Simulation summary

Compound & Case & Theory & Remark & Desorption rate constant at 200 °C, log10(k/s⁻¹) & Desorption rate constant at 300 °C, log10(k/s⁻¹) & Desorption rate constant at 400 °C, log10(k/s⁻¹) \\
\hline
O$_2$* on Rh(211) & - & detailed balance with unit sticking on optB88-vdW//rev-vdW-DF2 & the same calculation in rev-vdW-DF2 missed its lab check on binding energies; some starts fell apart, so it may be short-lived & -6.9 & -2.8 & 0.0 \\
adsorbed SiCl$_4$ on the Si-terminated (011) surface of MnP-type RhSi (axis convention b < a < c) & - & detailed balance with unit sticking on rev-vdW-DF2 & this method missed its lab check on binding energies & 11.7 & 12.3 & 12.6 \\
SiH$_3$Cl adsorbed on the TiSi$_2$ (131) facet terminated by silicon and titanium (C54 structure, a axis shortest, c axis longest) & - & detailed balance with unit sticking on rev-vdW-DF2 & this method missed its lab check on binding energies; some starts fell apart, so it may be short-lived & -0.1 & 2.8 & 4.7 \\
BH$_2$N(C(CH$_3$)(NCH$_3$))(CH$_3$) surface species on ruthenium (10$\bar{1}$5) & - & detailed balance with unit sticking on rev-vdW-DF2 & this method missed its lab check on binding energies & -18.7 & -11.9 & -7.2 \\
Al(CH$_3$)$_2$Cl* on Mo(111) & - & detailed balance with unit sticking on r2SCAN+rVV10//rev-vdW-DF2 & the same calculation in rev-vdW-DF2 missed its lab check on binding energies & -21.2 & -14.3 & -9.4 \\
cyclo[CH2CH2CH2CHCH] adsorbed on Mo/Si-terminated tetragonal MoSi2(110) & - & detailed balance with unit sticking on optB88-vdW//rev-vdW-DF2 & the same calculation in rev-vdW-DF2 missed its lab check on binding energies & 6.4 & 8.5 & 9.9 \\
CH$_2$CNH on the Ni/Si-terminated (111) surface of NiSi & - & detailed balance with unit sticking on rev-vdW-DF2 & this method missed its lab check on binding energies & -8.4 & -3.6 & -0.3 \\
HF/RuSi(110) (CsCl-type, Ru/Si-terminated) & - & detailed balance with unit sticking on RPBE//rev-vdW-DF2 & the same calculation in rev-vdW-DF2 missed its lab check on binding energies & 13.1 & 13.1 & 13.0 \\
NH$_3$* on Al-terminated Al$_3$Ti(110) & - & detailed balance with unit sticking on rev-vdW-DF2 & this method missed its lab check on binding energies & 7.0 & 8.3 & 9.2 \\
SiFI3 adsorbed on Si-terminated CoSi2(111) & - & detailed balance with unit sticking on r2SCAN+rVV10//rev-vdW-DF2 & the same calculation in rev-vdW-DF2 missed its lab check on binding energies & 11.0 & 12.0 & 12.7 \\
ring species cyclo[CH(CH$_3$)CH$_2$CH$_2$CH$_2$CH$_2$] adsorbed on Si-terminated PtSi(011), axes ordered b < a < c & - & detailed balance with unit sticking on optB88-vdW//rev-vdW-DF2 & the same calculation in rev-vdW-DF2 missed its lab check on binding energies & 10.0 & 11.1 & 11.8 \\
HMe-amd adsorbed on Si-terminated IrSi(011) (axes b < a < c) & HMe-amd: N,N'-dimethylacetamidine & detailed balance with unit sticking on r2SCAN+rVV10//rev-vdW-DF2 & the same calculation in rev-vdW-DF2 missed its lab check on binding energies & -8.0 & -3.5 & -0.4 \\
AlH2Cp adsorbed on Al/Sc-terminated Al3Sc(111) & - & detailed balance with unit sticking on optB88-vdW//rev-vdW-DF2 & the same calculation in rev-vdW-DF2 missed its lab check on binding energies; some starts fell apart, so it may be short-lived & -0.7 & 2.5 & 4.7 \\
SiBr$_2$I$_2$* on Si-terminated NbSi$_2$(10$\bar{1}$2) & - & detailed balance with unit sticking on optB88-vdW//rev-vdW-DF2 & the same calculation in rev-vdW-DF2 missed its lab check on binding energies & 9.2 & 10.6 & 11.5 \\
RhF6 adsorbed on Al/Rh-terminated RhAl(110) & - & detailed balance with unit sticking on RPBE//rev-vdW-DF2 & the same calculation in rev-vdW-DF2 missed its lab check on binding energies; some starts fell apart, so it may be short-lived & -30.2 & -22.3 & -16.7 \\
CH$_3$ on the Al/Ni-terminated (110) surface of NiAl & - & detailed balance with unit sticking on optB88-vdW//rev-vdW-DF2 & the same calculation in rev-vdW-DF2 missed its lab check on binding energies & 0.5 & 3.3 & 5.2 \\